DFT results

Q: What does r²SCAN50 give for Al2AsGa2Sb3 (Fmm2, #42) (Aem2 order)?
A: The calculated bandgap is 3.01 eV.

Q: What does WC give for Al5Cu6Ta (Cmmm, #65)?
A: The N(E) within ~0.4 eV of E_F is 0.393 states/eV per atom.

Q: What does MGGAC give for MnNi3Sc2 (Cmmm, #65) (+1.6% uniaxial strain along [001])?
A: The N(E) within ~0.2 eV of E_F is 0.623 states/eV per atom, the degree of spin polarisation around E_F is -20.69 % and the maximum atom-resolved spin moment is 3.865 Bohr magnetons.

Q: What does PBEsol+DMFT give for AgCuPdS4 (Imma, #74)?
A: The largest paramagnetic-state d-shell local moment at long times is 0.012 Bohr magnetons, the maximum instantaneous local moment of a d shell is 0.958 Bohr magnetons and the quasiparticle mass renormalization is 1.003.

Q: What does DFT-PBEsol give for In2Si (Fm-3m)?
A: The Poisson's ratio (Hill) is 0.459, the longitudinal acoustic velocity (polycrystalline average) is 3.129 km s⁻¹, the S-wave velocity of the polycrystalline material is 0.867 km s⁻¹ and the elastic Debye temperature θ_D is 101.2 K.

Q: What does DFT (r2SCAN) give for ScP (Pm-3m)?
A: The N(E) within ~0.2 eV of E_F is 0.475 states/eV per atom.

Q: What does DFT-PBEsol give for CaPbTe2 (P4/mmm) (on the lattice of CaSnTe2)?
A: The bulk modulus K is 50 GPa.

Q: What does SCAN+rVV10 give for ZrTe5 (Cmcm) (-1.5% uniaxial strain along [001])?
A: The cell volume per atom is 33.3 A^3/atom.

Task: estimate the hybrid DFT (HSE06) result for Ag3AuZn (P1, #1).
Answer: calculated bandgap 0.00 eV

Task: estimate the PET-OMat-S (machine-learned potential) result for SSeTe8Zn10 (C222, #21).
Answer: cell volume per atom 27.9 A^3/atom

Task: estimate the DFT (r2SCAN) result for AlIn2MnSr (P4/mmm, #123) (remark: not the ground state; doubtful).
Answer: N(E) within ~0.2 eV of E_F 0.253 states/eV per atom

Task: estimate the r²SCAN+rVV10 result for TiNbSb (Pnma) (remark: doubtful: it includes the strain energy of another functional's geometry).
Answer: formation enthalpy -0.42 eV per atom

Task: estimate the vdW-DF2 result for Co6Hf4Mg3Zn (Pm, #6).
Answer: formation enthalpy -0.21 eV per atom

Q: What does PET-MAD-S 1.6 (machine-learned potential) give for CaF6InNa (P3, #143)?
A: The bulk modulus K is 95 GPa.

Q: What does PET-OMat-S (machine-learned potential) give for Sc2AgZn (Cmcm)?
A: The isotropic shear modulus μ (Hill approximation) is 35.53 GPa, the VRH-averaged elastic modulus E is 92.00 GPa, the Poisson's ratio (Hill) is 0.295, the longitudinal acoustic velocity (polycrystalline average) is 4.680 km s⁻¹, the S-wave velocity of the polycrystalline material is 2.524 km s⁻¹ and the elastic Debye temperature θ_D is 311.2 K.

Task: estimate the hybrid DFT (HSE06) result for Co4SnZn3 (I4/mmm, #139) (on the lattice of Rh4Zn3Sn).
Answer: N(E) within ~0.2 eV of E_F 0.318 states/eV per atom

Q: What does PBEsol+DMFT give for V2Cu3Ni3 (Pmmm) (+1.2% uniaxial strain along [010])?
A: The largest paramagnetic-state d-shell local moment at long times is 2.069 Bohr magnetons and the maximum instantaneous local moment of a d shell is 2.641 Bohr magnetons.

Task: estimate the DFT (r2SCAN) result for Ni3PdPt4 (I4/mmm, #139) (+1% biaxial strain in the (110) plane).
Answer: N(E) within ~0.2 eV of E_F 0.878 states/eV per atom, degree of spin polarisation around E_F -56.03 % and maximum atom-resolved spin moment 1.038 Bohr magnetons

Q: What does rev-vdW-DF2 give for F5I (Cmc2_1, #36) (+2% biaxial strain in the (001) plane)?
A: The calculated direct gap E_g,dir is 4.272 eV.

Task: estimate the hybrid DFT (HSE06) result for Al3Ga4In3P4Sb6 (Cm, #8) (at 3 GPa).
Answer: cell volume per atom 25.7 A^3/atom

Q: What does PET-MAD-S 1.6 (machine-learned potential) give for Cs2HfLi2S4 (C222, #21)?
A: The formation enthalpy is -1.66 eV per atom.

Task: estimate the SevenNet-l3i5 (machine-learned potential) result for AgS8Sc5 (F-43m, #216).
Answer: formation enthalpy -1.70 eV per atom

Task: estimate the DFT (r2SCAN) result for CaPtGe2 (R-3m) (on the lattice of BaPtGe2).
Answer: mean nearest-neighbour (NN) spacing 2.776 Å and ⟨d_NN⟩ (Ca site, 6-fold coordination) 3.262 Å

Task: estimate the HSE06+D3 result for F4Si (C2/c, #15).
Answer: electron effective mass 0.64 m_e